Task: estimate the GGA-PBEsol result for RuCo3Ni2 (space group Pmmm).
Answer: longitudinal wave speed cL in a polycrystal 6.218 km s⁻¹, polycrystalline transverse sound velocity 3.288 km s⁻¹ and Debye temperature from elastic constants 493.2 K

Task: estimate the GGA-PBEsol result for Zr3TiPd4Sn4 (space group P-43m).
Answer: longitudinal wave speed cL in a polycrystal 5.057 km s⁻¹, polycrystalline transverse sound velocity 2.680 km s⁻¹ and Debye temperature from elastic constants 325.6 K

Task: estimate the PET-MAD-S 1.6+D3(BJ) (machine-learned potential) result for Ga8P5N3 (space group I-4m2).
Answer: longitudinal wave speed cL in a polycrystal 6.380 km s⁻¹, polycrystalline transverse sound velocity 3.624 km s⁻¹ and Debye temperature from elastic constants 471.9 K

Q: What does PET-MAD-S 1.6 (machine-learned potential) give for Al4As2PSb (space group Pm)?
A: The longitudinal wave speed cL in a polycrystal is 5.648 km s⁻¹, the polycrystalline transverse sound velocity is 3.220 km s⁻¹ and the Debye temperature from elastic constants is 370.1 K.

Q: What does GGA-PBEsol give for Li3AlGa2O6 (space group C2/m)?
A: The longitudinal wave speed cL in a polycrystal is 7.493 km s⁻¹, the polycrystalline transverse sound velocity is 4.401 km s⁻¹ and the Debye temperature from elastic constants is 709.0 K.

Task: estimate the MACE-MPA-0 (machine-learned potential) result for In3GaP4 (space group P-43m).
Answer: longitudinal wave speed cL in a polycrystal 5.032 km s⁻¹, polycrystalline transverse sound velocity 2.659 km s⁻¹ and Debye temperature from elastic constants 301.8 K

Q: What does SevenNet-l3i5 (machine-learned potential) give for TaMnIrAl (space group F-43m)?
A: The longitudinal wave speed cL in a polycrystal is 4.029 km s⁻¹, the polycrystalline transverse sound velocity is 1.256 km s⁻¹ and the Debye temperature from elastic constants is 174.8 K.

Q: What does GGA-PBE give for c-elemental silicon?
A: The longitudinal wave speed cL in a polycrystal is 8.695 km s⁻¹, the polycrystalline transverse sound velocity is 5.242 km s⁻¹ and the Debye temperature from elastic constants is 631.1 K.
In the lab, Si (Fd-3m) shows a longitudinal speed of sound of 8.47 km/s, a transverse speed of sound of 5.41 km/s and a Debye temperature of 645 K (cubic, single crystal).

Task: estimate the GGA-PBEsol result for PdNi2 (space group P-3m1).
Answer: longitudinal wave speed cL in a polycrystal 5.620 km s⁻¹, polycrystalline transverse sound velocity 2.901 km s⁻¹ and Debye temperature from elastic constants 422.1 K

Task: estimate the r2SCAN meta-GGA result for galena (PbS) (space group Fm-3m).
Answer: longitudinal wave speed cL in a polycrystal 3.657 km s⁻¹, polycrystalline transverse sound velocity 2.061 km s⁻¹ and Debye temperature from elastic constants 228.3 K
When PbS (Fm-3m) is measured, the longitudinal speed of sound is 4080 m/s (cubic, 298 K), the transverse speed of sound is 1.91 km/s (NaCl type) and the Debye temperature is 227 K (cubic, single crystal).

Q: What does GFN1-xTB (tight binding) give for rocksalt titanium(III) nitride (space group Fm-3m)?
A: The longitudinal wave speed cL in a polycrystal is 8.187 km s⁻¹, the polycrystalline transverse sound velocity is 4.302 km s⁻¹ and the Debye temperature from elastic constants is 684.3 K.
In experiments on TiN (Fm-3m), the longitudinal speed of sound is 9.4 km/s (Brillouin scattering), the transverse speed of sound is 5.72 km/s (Brillouin scattering) and the Debye temperature is 650 K.

Q: What does GGA-PBEsol give for Y2AsPO8 (space group I-4m2)?
A: The longitudinal wave speed cL in a polycrystal is 6.962 km s⁻¹, the polycrystalline transverse sound velocity is 3.618 km s⁻¹ and the Debye temperature from elastic constants is 519.4 K.